At the r²SCAN+rVV10+SOC level, the (100) surface of CdHgS2 [P-4m2] (18.6 Å film) (remark: doubtful: it includes the strain energy of another functional's geometry) shows a surface energy per unit area of 0.5 J m-2. According to MACE-MPA-0 (machine-learned potential), the (001) surface of NaO4I [C2/c] (5.9 Å film) has a surface energy per unit area of 0.2 J m-2. According to SCAN+rVV10, the (001) surface of SrPdSi [P2_13] (13.0 Å film) (remark: doubtful: it includes the strain energy of another functional's geometry) has a surface energy per unit area of 1.3 J m-2. At the vdW-DF-cx level, the (11-20) surface of LaMnSbO6 [P312] (7.7 Å film) (remark: doubtful: it includes the strain energy of another functional's geometry) shows a surface energy per unit area of 1.5 J m-2. At the TM level, the (10-11) surface of Pd3S2 [R32] (8.7 Å film) (remark: doubtful: it includes the strain energy of another functional's geometry) shows a surface energy per unit area of 0.7 J m-2. According to HISS, the (010) surface of RbGeF2Cl [P21/m] (18.0 Å film) (remark: doubtful: it includes the strain energy of another functional's geometry) has a surface energy per unit area of 0.1 J m-2. At the HSEsol level, the (100) surface of YGe [Pnma] (15.8 Å film) (remark: doubtful: it includes the strain energy of another functional's geometry) shows a surface energy per unit area of 1.7 J m-2. At the r²SCAN+SOC level, the (010) surface of SrCuBiSe3 [P2_1/m] (4.1 Å film) (remark: doubtful: it includes the strain energy of another functional's geometry) shows a surface energy per unit area of 0.4 J m-2. At the SG4 level, the (100) surface of LaRu2SiAs [I4mm] (10.5 Å film) (remark: doubtful: it includes the strain energy of another functional's geometry) shows a surface energy per unit area of 2.1 J m-2. According to PBEsol, the (110) surface of WTiO4 [I4_1md] (11.9 Å film) has a surface energy per unit area of 1.1 J m-2. According to PBEsol, the (010) surface of AgGe2As3 [Cc] (12.2 Å film) (remark: doubtful: this method may have relaxed the cell to another structure than the given one) has a surface energy per unit area of 0.6 J m-2. According to PBEsol, the (001) surface of Mg2CuAs2O8 [P-1] (6.2 Å film) has a surface energy per unit area of 0.4 J m-2.